Simulation summary

RPBE on r2SCAN+rVV10 geometries gives a (001) slab of Hf$_{0.5}$Zr$_{0.5}$O$_{2}$ in the polar orthorhombic Pca2_1 phase between the LaO faces of shorted LaNiO$_{3}$(001) electrodes (8 cation planes thick, ordered alloy, cubic perovskite LaNiO3 strained to fit the film, abrupt single-domain model, polarization counted from cubic fluorite) (remark: not checked against measurements; the electrode is strained by up to 6.2%; an electrode reconstructed) an E$_{z}$ in the film (+z along the out-of-plane polarization) of -2.0 MV/cm. RPBE on r2SCAN+rVV10 geometries gives a shorted capacitor of polar (Pca21) ZrO2 (111) between Ru(0001) electrodes (6 cation planes thick, hcp Ru strained to fit the film, abrupt single-domain model, polarization counted from cubic fluorite, with 1 O added for each outermost cation at its top interface, polarized away from the top interface) (remark: not checked against measurements) an E$_{z}$ in the film (+z along the out-of-plane polarization) of -3.0 MV/cm. TASK on r2SCAN+rVV10 geometries gives a shorted capacitor of tetragonal (P4mm) PbTiO3 (001) between Pt(001) electrodes (17 cation planes thick, ending in TiO2, fcc Pt strained to fit the film, abrupt single-domain model, with Al in place of all the outermost cations at its top interface, polarized toward the top interface, reached by spontaneous reversal from the opposite polarity) (remark: not checked against measurements; carriers spilled into the film in r2SCAN+rVV10, so barriers and fields reflect a pinned band edge, not the interface) an E$_{z}$ in the film (+z along the out-of-plane polarization) of -2.9 MV/cm. TASK on r2SCAN+rVV10 geometries predicts that a shorted MIM capacitor with Ir(110) electrodes and a tetragonal (P42/nmc) ZrO$_{2}$(100) dielectric (8 cation planes thick, clamped to the polar phase's lattice, pseudocubic indices, fourfold axis in the plane along the polar phase's long axis, fcc Ir strained to fit the film, abrupt single-domain model) (remark: not checked against measurements) has an out-of-plane electric field strength in the film of 0.4 MV/cm. RPBE on r2SCAN+rVV10 geometries predicts that a ferroelectric o-phase (Pca21) Hf$_{0.5}$Zr$_{0.5}$O$_{2}$ (001) layer between two grounded O-terminated RuO$_{2}$ (100) contacts (8 cation planes thick, ordered alloy, rutile RuO2 strained to fit the film, abrupt single-domain model, polarization counted from cubic fluorite, with 1/2 O added for each outermost cation at its top interface, polarized toward the top interface) (remark: not checked against measurements) has an E$_{z}$ in the film (+z along the out-of-plane polarization) of 2.5 MV/cm. PBEsol on r2SCAN+rVV10 geometries gives a shorted capacitor of polar (Pca21) HfO2 (001) between W(110) electrodes (10 cation planes thick, bcc W strained to fit the film, abrupt single-domain model, polarization counted from cubic fluorite) (remark: not checked against measurements) an E$_{z}$ in the film (+z along the out-of-plane polarization) of 2.0 MV/cm. r2SCAN+rVV10 gives a shorted capacitor of polar (Pca21) Hf0.5Zr0.5O2 (001) between Mo(110) electrodes (8 cation planes thick, ordered alloy, bcc Mo strained to fit the film, single domain, polarization counted from cubic fluorite, with Sn in place of all the outermost cations at its top interface, polarized toward the top interface) (remark: not checked against measurements; an interface reacted) an E$_{z}$ in the film (+z along the out-of-plane polarization) of 0.3 MV/cm. PBEsol on r2SCAN+rVV10 geometries predicts that a shorted capacitor of wurtzite Al0.67Sc0.33N (0001) between Pt(111) electrodes (8 cation planes thick, ordered alloy with zigzag chains of the rarer cation, fcc Pt strained to fit the film, abrupt single-domain model, with Sc in place of all the outermost cations at its top interface, polarized toward the top interface) (remark: not checked against measurements; a band edge may be pinned at the Fermi level) has an E$_{z}$ in the film (+z along the out-of-plane polarization) of 5.7 MV/cm.